DFT results

[transition-state theory on r2SCAN+rVV10] clean Si(001)-2×1, reaction SiH2Cl2(g) → SiHCl2* + H* (dissociative adsorption; SiHCl2 goes to the P atom and H to the Si atom) at the two atoms of one dimer (bare Si and bare P), 2.36 nm² cell (remark: this method missed its lab check on barriers; a lower path may exist): lg(r/s⁻¹) per free surface site, gas → TS, 1 Torr, 400 °C = -0.1, lg(r/s⁻¹) per free surface site, gas → TS, 1 Torr, 600 °C = 0.3, lg(r/s⁻¹) per free surface site, gas → TS, 1 Torr, 800 °C = 0.5, lg(r/s⁻¹) per free surface site, gas → TS, 1 Torr, 1000 °C = 0.8, log₁₀ of the first-order rate constant for reaction from the adsorbed state, in s⁻¹, at 400 °C = 7.4, log₁₀ of the first-order rate constant for reaction from the adsorbed state, in s⁻¹, at 600 °C = 8.3
[scalar-relativistic r2SCAN] two-atom system of uncharged Be and In in free space, minimum-energy electronic state among those found: energy of the second-lowest electron configuration found relative to the lowest at r = 2.2 Å = 0.61 eV, energy of the second-lowest electron configuration found relative to the lowest at r = 2.4 Å = 0.40 eV
[HSE06 on r2SCAN geometries] amorphous In-Ga-Zn oxide (In:Ga:Zn = 5:1:3), O atom (bonded to 2 In and 3 Zn; 2.93 Å from the defect) at an O vacancy holding two H (charge +2; as one H on metal and a hydroxyl; the missing O was bonded to 3 In and 1 Zn; nearest metals In at 2.0 Å, In at 2.5 Å, In at 2.6 Å, Zn at 2.6 Å and In at 3.6 Å) (remark: such values missed their lab check; a learned potential made the glass): ¹⁷O C_Q = -1.36 MHz
[r2SCAN] rhombohedral ZnInGaO₄ (IGZO) in R3m, rhombohedral, Ag_Ga defect (remark: the spin is unsure): number of unpaired spins in charge state 0 = 0.0, number of unpaired spins in charge state -1 = 1, local magnetic moment on the Ag atom in charge state -1, within its PAW sphere = 0.45 μB
[harmonic transition-state theory on r2SCAN+rVV10//rev-vdW-DF2] the reaction Si2H6* → 2 SiH3* on Mo(110) precovered with 8.9 Cl per nm², 1.12 nm² cell (remark: the same calculation in rev-vdW-DF2 missed its lab check on clean surfaces' barriers; an adsorbed state may be short-lived; the layer rearranges into a higher form than its reference, and a lower one may exist; only an estimate, as no saddle converged): log10(k1/s⁻¹), forward step, T = 200 °C = -2.0, log10(k1/s⁻¹), forward step, T = 300 °C = 0.1, log10(k1/s⁻¹), forward step, T = 400 °C = 1.6
[HSE06 + transition-state theory with a kT/h prefactor] C dangling bond (backed by three Si, a C adatom over a second-layer C) near the interface of nitrided SiO2 on the polar faces of 4H-SiC, 0.5 Å into the amorphous SiO2 from interface 1, the Si face, (0001), of 4H-SiC against nitrided SiO2, total charge +1, reaction: C-H + H in a bond of the channel → bare C + H2 (remark: one path at one site in one model; the bonds that change differ from those named; an end point may not be fully relaxed; more than one step, with one saddle converged; this method missed its lab check): log₁₀ of the forward reaction rate (s⁻¹) including zero-point energy at 125 °C = -1.7, log₁₀ of the forward reaction rate (s⁻¹) including zero-point energy at 400 °C = 4.5
[r2SCAN+rVV10] NiAl(110) slab, initially bare, with I surface coverage of 1.1 atoms per square nanometre, A = 0.92 nm² per surface cell: average Bader charge, before surface modification, on surface Ni atoms that receive 1 added I = -1.81 e, average Bader charge on surface Ni atoms with 1 added I, after surface modification = -1.52 e, mean d(Ni–Al) of intact back bonds, pre-modification, surface Ni receiving 1 added I = 2.448 Å, mean interatomic distance along intact Ni–Al back bonds in the modified surface, for surface Ni binding 1 added I = 2.484 Å
[r2SCAN + spin-orbit coupling] tetragonal B₂Co₂Y in I4/mmm, tetragonal (remark: not checked against measurements): areal ballistic conductance for transport normal to the (001) plane = 0.664 ×10¹⁵ S/m², areal ballistic conductance for transport normal to the (100) plane = 0.427 ×10¹⁵ S/m², areal ballistic conductance for transport normal to the (110) plane = 0.475 ×10¹⁵ S/m², areal ballistic conductance for transport normal to the (101) plane = 0.477 ×10¹⁵ S/m², areal ballistic conductance for transport normal to the (111) plane = 0.483 ×10¹⁵ S/m², ⟨G/A⟩ in the ballistic limit, averaged over all plane normals = 0.521 ×10¹⁵ S/m²
[B2GP-PLYP-D3(BJ)//ωB97X-D3(BJ)] the gas-phase dissociative electron attachment e⁻ + Rh(CO)3(NO) → Rh(CO)3⁻ + NO (remark: not checked against measurements): thermodynamic threshold energy at 0 K = -0.38 eV
[PBEsol] Sr-site-substituted SrTiO₃ in the perovskite structure (1 Ba per 4 f.u.), (001) film clamped to the lattice of SrMoO3, space group Pmm2, pseudocubic axes a ≤ b, single domain at 0 K and fixed strain (remark: the same calculation in r2SCAN+rVV10 missed its lab check; for one orientation of the dopants; the cell is polar, so this may be a frozen ferroelectric's response; its symmetry isn't settled; omits the quantum motion that keeps real SrTiO3 non-polar): cross-plane relative permittivity εr from the D–E chord between ±1 MV/cm = 173, through-thickness polarization induced by a 1 MV/cm field = 15.25 μC/cm², ESD (1 MV/cm, field normal to film) = 6.04 J/cm³
[ωB97M-V//ωB97X-D3(BJ)] gas-phase electron-impact dissociative ionization e + ScCl₂(NCO) → ScCl(NCO)⁺ + Cl + 2e (remark: not checked against measurements): thermodynamic threshold energy at 0 K = 12.10 eV
[r2SCAN] In-doped wurtzite GaN with In on 33.3% of cation sites, σ = 0, Ga₃₂In₁₆N₄₈ SQS (one configuration), homogeneous P reversal, wurtzite → h-BN-like → inverted wurtzite (remark: not checked against measurements): ferroelectric switching energy barrier = 425.4 meV per formula unit, energy of the polarization-reversed state with respect to the starting state, for a fixed dopant arrangement = 0.2 meV per formula unit, half the switched polarization along c = 123.3 μC/cm²